Computed values

LuSeO₃F in P2₁/m, (010)-oriented surface, 3.4 Å thick | DFT (r2SCAN) | ionization energy: 6.70 eV
boron monoselenide (BSe), ultrathin sheet | hybrid DFT (HSE06) | ionization energy: 6.30 eV
BaReF₆ in R3̄m, (112̄0)-oriented surface, 11.2 Å thick | hybrid DFT (HSE06) | ionization energy: 6.92 eV
Cs₂MnBr₆, (111)-cut slab, slab thickness of about 12 Å, indexed in the ordered cell, Cs atoms nearest the surface replaced with K | DFT (LDA) | ionization energy: 6.10 eV
BaTeI in Immm, (010)-oriented surface, 13.0 Å thick | hybrid DFT (HSE06) | ionization energy: 5.30 eV
CdHg4ZnS6 in Cm, (010) surface, 6.1 Å film | DFT (r2SCAN) | ionization energy: 5.93 eV
InGaPSb in P3m1, (112̄0)-oriented surface, 8.4 Å thick | DFT-PBEsol | ionization energy: 4.86 eV
RbBS₂, (112̄0)-cut slab, thickness ≈ 8 Å, K substituted for the outermost Rb | DFT-PBEsol | ionization energy: 4.19 eV
InAlPAs in Pmn2₁, (100)-oriented surface, 4.1 Å thick | HSE06@PBE | ionization energy: 6.01 eV
Cu₄ZrS₄ in I4̄2m, (001)-oriented surface, 21.4 Å thick | DFT (LDA) | ionization energy: 5.93 eV
SiC in R3m, sheet, 1 layer | HISS | ionization energy: 5.73 eV; vs experiment: SiC (phase not stated): ionisation energy 6.5 eV (approximate value)
CaZnP in C2/m, (001)-oriented surface, 12.5 Å thick | DFT-PBEsol | ionization energy: 2.99 eV